Computed values

GaAlInB5N8 in No. 6, (001) in-plane biaxial strain of -0.75% | revPBE | hole mass (harmonic mean over directions): 0.995 m_e
MgAl2S2Se2 in No. 166, (0001) in-plane biaxial strain of -1.6% | PBE+D3(BJ) | hole mass (harmonic mean over directions): 0.917 m_e | energy relative to the unstrained cell: 4.656 meV/atom | mean in-plane stress, positive in tension: -2.119 GPa
ordered In1.5Ga0.5O3 in No. 155 | rSCAN (remark: doubtful) | hole mass (harmonic mean over directions): 1.704 m_e
Rb2KInF6 in Fm-3m, +1.2% biaxial strain in the (001) plane | PBE | hole mass (harmonic mean over directions): 2.319 m_e